When Al2InNP2 (P3m1) is calculated with DFT (r2SCAN), the density is 3.632 g/cm³, the mean distance to the nearest neighbour is 2.168 Å, the lattice constant a is 3.760 Å, the lattice constant c is 9.141 Å and the mean distance from the N site to its 4 nearest neighbours is 2.168 Å.
We ran DFT (r2SCAN) on GaZr (P4/mmm) and found that its density is 7.154 g/cm³, its mean distance to the nearest neighbour is 2.948 Å, its lattice constant a is 3.046 Å, its lattice constant c is 4.026 Å and its mean distance from the Ga site to its 12 nearest neighbours is 2.981 Å.
When CNRb (Pmmn) is calculated with DFT (r2SCAN), the density is 2.346 g/cm³, the mean distance to the nearest neighbour is 1.785 Å, the lattice constant a is 4.478 Å, the lattice constant b is 6.415 Å, the lattice constant c is 5.494 Å and the mean distance from the Rb site to its 8 nearest neighbours is 3.188 Å. As measured, CNRb (cubic, Fm-3m) has a density of 2.32 g/cm³.
When Sc3HfZr2Ir6 (C2/m) is calculated with DFT (r2SCAN), the density is 13.31 g/cm³, the mean distance to the nearest neighbour is 2.810 Å, the lattice constant a is 8.852 Å, the lattice constant b is 6.994 Å, the lattice constant c is 7.003 Å and the β of the conventional cell is 108.4 °.